Simulation summary

## BaMnCoP₂ (100) surface in No. 119, slab thickness = 5.7 Å
r²SCAN+rVV10 results
remark: doubtful: it includes the strain energy of another functional's geometry
surface energy γ: 1.3 J/m^2